Computed values

Task: estimate the DFT (r2SCAN) result for Al$_{2}$GaS$_{3}$ (C2/m) (remark: doubtful: it includes the strain energy of another functional's geometry).
Answer: formation energy from the elements -0.9 eV per atom

Task: estimate the HSE03 result for MgSe$_{3}$Zn$_{2}$(1 0 0) (I$\bar{4}$m2) (8.1 Å film).
Answer: theoretical band gap 2.9 eV

Task: estimate the hybrid DFT (HSE06) result for the (001) surface of WNiSi (Pnma) (6.9 Å film).
Answer: DOS near E$_{F}$ (about ±0.2 eV) 0.370 states/eV per atom

Task: estimate the hybrid DFT (HSE06) result for a neutral C interstitial in CaAg6In6 (C2/m) (26-atom cell, from the pure elements) (remark: doubtful: it includes the strain energy of another functional's geometry).
Answer: formation enthalpy 3.8 eV

Task: estimate the optB88-vdW result for Au$_{Ge}$ (6-fold site) in Ge$_{3}$N$_{4}$ (I4$_{1}$/amd) (1 in 12) (remark: doubtful: it includes the strain energy of another functional's geometry).
Answer: substitution energy 4.1 eV

Task: estimate the DFT (r2SCAN) result for the (100) surface of Mg2Y2Cu (Ibam) (6.4 Å film).
Answer: γ$_{surf}$ 1.2 J m-2

Task: estimate the WC result for AuNb$_{7}$ (P4/mmm).
Answer: DOS near E$_{F}$ (about ±0.4 eV) 0.908 states/eV per atom

Q: What does r2SCAN50 give for NO$_{2}$TaZn (I4/mcm)?
A: The theoretical band gap is 3.9 eV.

Task: estimate the PET-OMat-S (machine-learned potential) result for F$_{3}$In$_{2}$O$_{3}$TlW (R3).
Answer: mean atomic volume 19 A^3/atom

Q: What does DFT-PBEsol give for the (110) surface of Y3ScAl4 (P4/mmm) (12.4 Å film)?
A: The γ$_{surf}$ is 1.3 J m-2.

Task: estimate the DFT-PBEsol result for BaCaPbSe$_{4}$Sr (P2/m).
Answer: elastic Debye temperature θ$_{D}$ 236.7 K

Task: estimate the DFT-PBEsol result for AgCdNaSe$_{2}$ (P3m1).
Answer: lowest ω$_{opt}$(Γ) (< 0 if imaginary) 37.12 cm-1